compound; space group; system; functional; remark; substitutional energy [eV]
Cl6 K1 Li1 Pd1; P312; F substitutional on Cl, 1 in every 36 substituted; HSE; -; -1.50
Ba1 Cu1 La1 S3; Pnma; Zn substitutional on Cu, 1 in every 8 substituted; HSE; -; 0.60
Au1 P1 Sr1; P6_3/mmc; Pb substitutional on Au, 1 in every 8 substituted; HSE; doubtful: it includes the strain energy of another functional's geometry; 2.40
Ac1 Cs2 S4 Y1; P2/m; Br substitutional on S (next to 2 Ac and 1 Y), 1 in every 16 substituted; HSE; doubtful: it includes the strain energy of another functional's geometry; 1.07
rhombohedral diindium trioxide; -; Na substitutional on In, 1 in every 16 substituted; r²SCAN+rVV10; -; 4.80
MgVO3; Cmcm; Nb substituting for V, 1 in 8; r²SCAN; -; 0.45
Co3 Si4 Zr2; P2_1/c; Nb substitutional on Zr, 1 in every 8 substituted; GGA-PBEsol; -; 0.69
Hf2TiPd4As4; P1; Lu substituting for Hf (15-fold site), 1 in 6; optB88-vdW; doubtful: it includes the strain energy of another functional's geometry; -0.46
Ba2SrMgO; P4/mmm; K substituting for Ba, 1 in 12; BLYP; doubtful: it includes the strain energy of another functional's geometry; 0.52
Cu5 Ni5 Sc2; Pmmm; Hf substitutional on Sc (next to 10 Cu and 8 Ni), 1 in every 4 substituted; GGA-PBEsol; -; 0.32
ordered CaGe0.5Si0.5N2; I-4; Bi substitutional on Si, 1 in every 4 substituted; vdW-DF; doubtful: it includes the strain energy of another functional's geometry; 6.39
Sc2RuZn4; P4/nmm; Cu substituting for Zn, 1 in 16; r²SCAN; -; 0.40
Pd6Sn2P; P31m; As substituting for Sn, 1 in 12; GGA-PBEsol; -; 0.80
B20 PdAl; -; Nb substitutional on Al, 1 in every 16 substituted; HSE; doubtful; 1.92
Cd1 Fr2 Se2; Ibam; Al substitutional on Cd, 1 in every 6 substituted; r²SCAN; -; 0.50
Ni2 Si3 V1; P-4m2; Mo substitutional on vanadium, 1 in every 4 substituted; r²SCAN; -; 1.02
FrCdCl3; Pm-3m; Li substituting for Cd, 1 in 8; r²SCAN; -; 0.81
As2 Bi1 Sb1; R3m; Sn substitutional on Sb, 1 in every 7 substituted; rVV10; -; -0.21
Cd3 Pb4 Se1 Te6; P-1; Ga substitutional on Cd (site 2 of 2), 1 in every 6 substituted; HSE; doubtful: it includes the strain energy of another functional's geometry; 0.68
Sb2 Ta1 Zr5; C2/c; P substitutional on Sb, 1 in every 8 substituted; r²SCAN; -; -0.37
InSb; P3m1; As substituting for In, 1 in 18; GGA-PBEsol; doubtful: it includes the strain energy of another functional's geometry; 1.27
Hg1 K2 P2 Rb2; R-3m; As substitutional on P, 1 in every 8 substituted; SevenNet-0+D3(BJ) (machine-learned potential); -; -0.19
Be1 Hg1 S2; R3m; Sb substitutional on Hg, 1 in every 13 substituted; HSE; doubtful: it includes the strain energy of another functional's geometry; 1.82
ordered Sn0.5Ge2Si0.5N4; I-4; In substitutional on Ge, 1 in every 8 substituted; GGA-PBEsol; -; 2.00